{"formula": "ZnMnTeO6", "sg": "P312", "xc": "r2SCAN+U+rVV10", "density [g/cm³]": 5.99, "energy above competing phases [meV/atom]": -9}
{"formula": "Bi4As2Se3", "sg": "P-3m1", "xc": "DFT-HSE06", "calculated band gap [eV]": 0.45}
{"formula": "AgCu8Hg4Ge3Te8S8", "sg": "Imm2", "xc": "DFT-r2SCAN", "formation energy [eV per atom]": -0.19}
{"formula": "zirconium nitride Zr2N", "sg": "I4_1/amd", "case": "(100) surface plane, slab: large", "xc": "BEEF-vdW, on RPBE's structures", "adsorption energy of H by BEEF-vdW [eV]": -0.79}
{"formula": "gallium aluminum oxide GaAlO2", "sg": "R-3m", "xc": "r2SCAN+rVV10", "formation energy [eV per atom]": -2.47}
{"formula": "bismuth niobate", "sg": "Cmc2_1", "xc": "DFT-HSE06", "calculated band gap [eV]": 3.75, "measured": "BiNbO4 (phase not stated): band gap = 2.6 eV"}
{"formula": "Lu6Cu23", "sg": "Fm-3m", "xc": "DFT-r2SCAN", "formation energy [eV per atom]": -0.20}
{"formula": "sulvanite-type copper tantalum selenide", "xc": "DFT-r2SCAN", "volume [Å³ per atom]": 22.7}
{"formula": "copper indium telluride Cu3InTe4", "sg": "P-4m2", "xc": "r2SCAN+rVV10", "bulk modulus [GPa]": 58}
{"formula": "SrCrTeO6", "sg": "C2", "xc": "r2SCAN+U", "formation energy [eV per atom]": -2.09}
{"formula": "murdochite-type Ni6MnO8", "xc": "r2SCAN+U, with HSE06's ε∞", "highest vibration at Γ, with the longitudinal shift [cm⁻¹]": 651}
{"formula": "Fe-Pt-Cu compound FePt2Cu", "sg": "I4/mmm", "xc": "DFT-r2SCAN", "density [g/cm³]": 15.46, "energy above competing phases [meV/atom]": -60, "cohesive energy [eV/atom]": 5.29, "states at Fermi level [per eV per atom]": 0.40, "measured": "FePt2Cu (tulameenite, P4/mmm): density = 14.9 g/cm³"}